We ran PBEsol+DMFT on MnHg3Se4 (P-43m) ((111) biaxial strain, ε_∥ = +1%, ε_⊥ = 0) and found that its largest lasting moment of a d shell in the paramagnet is 4.511 μB and its largest instantaneous moment of a d shell is 4.554 μB.
When CaFe2C2 (I4/mmm) (at 4 GPa) is calculated with PBEsol+DMFT, the largest lasting moment of a d shell in the paramagnet is 0.192 μB, the largest instantaneous moment of a d shell is 1.680 μB and the mass enhancement of the quasiparticles is 1.274.
When Ta3CrAl2C2 (P3m1) is calculated with PBEsol+DMFT, the largest lasting moment of a d shell in the paramagnet is 0.340 μB, the largest instantaneous moment of a d shell is 1.974 μB and the mass enhancement of the quasiparticles is 1.154.
We ran PBEsol+DMFT on TaMoFe4 (P-3m1) and found that its largest lasting moment of a d shell in the paramagnet is 0.797 μB, its largest instantaneous moment of a d shell is 2.006 μB and its mass enhancement of the quasiparticles is 1.893.